* m-HfO2, defect pair of a Mg-for-Hf substitution and a W-for-Hf substitution, charge-state-specific ground-state geometry: r²SCAN (remark: not checked against measurements) relaxation volume of the defect with charge 0 -6.1 Å³, slope of the defect formation energy versus biaxial strain in the (001) plane (tensile positive) for charge state 0 105 meV/%, dE_f/dε (uniaxial stress ∥ [100], tensile ε > 0, q = 0) 27 meV/%
* B3 AlAs, defect pair of a Te-for-As substitution and a vacancy on the As sublattice, charge-state-specific ground-state geometry: r²SCAN (remark: not checked against measurements) relaxation volume of the defect with charge 0 -11.9 Å³, biaxial strain coefficient of the defect formation energy ((001) plane, tensile positive), lowest value over all orientations, charge state 0 -21 meV/%, maximum dE_f/dε over defect orientations for biaxial tensile strain in the (001) plane, charge state 0 220 meV/%, rate of change of the formation energy with uniaxial-stress tensile strain along [110], q = 0, lowest value over orientations -28 meV/%, dE_f/dε for uniaxial stress ∥ [110] (ε > 0 in tension, q = 0, max. over orientations) 122 meV/%
* low quartz (SiO2), defect pair of a Mg-for-Si substitution and a S-for-O substitution, charge-state-specific ground-state geometry: DD-r2SCAN (remark: not checked against measurements) relaxation volume in charge state -2 with the Fermi level at the valence band maximum 37.8 Å³, Ω_rel for q = -2 with E_F at the conduction-band minimum -3.5 Å³, strain derivative of the defect formation energy, dE_f/dε, for biaxial tension in the (001) plane, q = -2, E_F at the VBM -179 meV/%, lowest slope of formation energy vs. tensile strain among defect orientations, uniaxial stress along [100], charge -2, Fermi level at the valence band maximum -122 meV/%, maximum strain derivative of the defect formation energy over orientations, uniaxial tension along [100], charge state -2, Fermi level at the VBM -19 meV/%
* monoclinic Ga2O3, Ir-for-Ga substitution, charge-state-specific ground-state geometry: HSE (remark: not checked against measurements) relaxation volume of the defect with charge 0 3.5 Å³, slope of the defect formation energy versus biaxial strain in the (001) plane (tensile positive) for charge state 0 -73 meV/%, dE_f/dε (uniaxial stress ∥ [100], tensile ε > 0, q = 0) -12 meV/%
* rock-salt MgO, defect pair of a Sc-for-Mg substitution and a vacancy on the Mg sublattice, charge-state-specific ground-state geometry: DD-r2SCAN (remark: not checked against measurements) relaxation volume in charge state +1 with the Fermi level at the valence band maximum 6.3 Å³, Ω_rel for q = +1 with E_F at the conduction-band minimum 16.7 Å³
* cubic diamond (C), defect pair of substitutional Al and substitutional Mg, charge-state-specific ground-state geometry: HSE relaxation volume in charge state -1 with the Fermi level at the valence band maximum 16.5 Å³, Ω_rel for q = -1 with E_F at the conduction-band minimum 15.6 Å³, strain derivative of the defect formation energy, dE_f/dε, for biaxial tension in the (001) plane, q = -1, E_F at the VBM -851 meV/%, lowest slope of formation energy vs. tensile strain among defect orientations, uniaxial stress along [110], charge -1, Fermi level at the valence band maximum -583 meV/%, maximum strain derivative of the defect formation energy over orientations, uniaxial tension along [110], charge state -1, Fermi level at the VBM -260 meV/%
* zinc-blende BAs, Sb-for-B substitution, charge-state-specific ground-state geometry: HSE (remark: not checked against measurements) relaxation volume in charge state +1 with the Fermi level at the valence band maximum 25.1 Å³, Ω_rel for q = +1 with E_F at the conduction-band minimum 24.0 Å³, strain derivative of the defect formation energy, dE_f/dε, for biaxial tension in the (001) plane, q = +1, E_F at the VBM -347 meV/%, ∂E_form/∂ε for [110] uniaxial loading with free lateral relaxation, tensile strain positive, charge +1, Fermi energy at the VBM -170 meV/%
* α-GaN, Os-for-Ga substitution, charge-state-specific ground-state geometry: HSE (remark: not checked against measurements) relaxation volume in charge state +2 with the Fermi level at the valence band maximum 5.1 Å³, Ω_rel for q = +2 with E_F at the conduction-band minimum 17.3 Å³, strain derivative of the defect formation energy, dE_f/dε, for biaxial tension in the (001) plane, q = +2, E_F at the VBM -171 meV/%, lowest slope of formation energy vs. tensile strain among defect orientations, uniaxial stress along [100], charge +2, Fermi level at the valence band maximum -63 meV/%, maximum strain derivative of the defect formation energy over orientations, uniaxial tension along [100], charge state +2, Fermi level at the VBM -55 meV/%
* alpha-Al2O3, defect pair of a Mg-for-Al substitution and a N-for-O substitution, charge-state-specific ground-state geometry: DD-r2SCAN (remark: not checked against measurements) relaxation volume in charge state +1 with the Fermi level at the valence band maximum 8.3 Å³, Ω_rel for q = +1 with E_F at the conduction-band minimum 16.3 Å³
* 4H-SiC, defect pair of a Ti-for-Si substitution and a H interstitial, charge-state-specific ground-state geometry: r²SCAN (remark: not checked against measurements) relaxation volume in charge state -1 with the Fermi level at the valence band maximum 7.9 Å³, Ω_rel for q = -1 with E_F at the conduction-band minimum 7.5 Å³, strain derivative of the defect formation energy, dE_f/dε, for biaxial tension in the (001) plane, q = -1, E_F at the VBM -191 meV/%, lowest slope of formation energy vs. tensile strain among defect orientations, uniaxial stress along [100], charge -1, Fermi level at the valence band maximum -78 meV/%, maximum strain derivative of the defect formation energy over orientations, uniaxial tension along [100], charge state -1, Fermi level at the VBM -75 meV/%
* ZrHfO4 (Pc, No. 7), defect pair of a N-for-O substitution and a Ti-for-Hf substitution, ordered alloy, ground-state structure in each charge state: HSE (remark: not checked against measurements) relaxation volume in charge state +3 with the Fermi level at the valence band maximum 1.5 Å³, Ω_rel for q = +3 with E_F at the conduction-band minimum 6.7 Å³, strain derivative of the defect formation energy, dE_f/dε, for biaxial tension in the (001) plane, q = +3, E_F at the VBM -18 meV/%, ∂E_form/∂ε for [100] uniaxial loading with free lateral relaxation, tensile strain positive, charge +3, Fermi energy at the VBM -26 meV/%
* wurtzite AlN (P63mc, No. 186), defect pair of a Li-for-Al substitution and a Zn-for-Al substitution, charge-state-specific ground-state geometry: r²SCAN (remark: the pair may not be bound; not checked against measurements) relaxation volume in charge state -2 with the Fermi level at the valence band maximum 7.5 Å³, Ω_rel for q = -2 with E_F at the conduction-band minimum -6.0 Å³, strain derivative of the defect formation energy, dE_f/dε, for biaxial tension in the (001) plane, q = -2, E_F at the VBM -407 meV/%, lowest slope of formation energy vs. tensile strain among defect orientations, uniaxial stress along [100], charge -2, Fermi level at the valence band maximum -147 meV/%, maximum strain derivative of the defect formation energy over orientations, uniaxial tension along [100], charge state -2, Fermi level at the VBM -144 meV/%
* alpha-quartz GeO2, Fe interstitial, at the energy minimum of the migration path: HSE (remark: not checked against measurements) relaxation volume in charge state +3 with the Fermi level at the valence band maximum -11.4 Å³, Ω_rel for q = +3 with E_F at the conduction-band minimum 15.5 Å³
* NbN (P-6m2), O trapped at a vacancy of Nb, O next to 2 Nb and 4 N: r²SCAN (remark: rough, from a coarse k-mesh) Ω_rel 1.3 Å³